First-principles data

| crystal | symmetry | method | spectral reflectance R(λ) at 450 nm [%] | spectral reflectance R(λ) at 550 nm [%] | spectral reflectance R(λ) at 633 nm [%] | spectral reflectance R(λ) at 650 nm [%] |
|---|---|---|---|---|---|---|
| Dy | R-3m | DFT (r2SCAN) | 55 | 54 | 56 | 56 |
| CaMg3Cu2 | P6/mmm, no. 191 | DFT (r2SCAN) | 69 | 79 | 81 | 81 |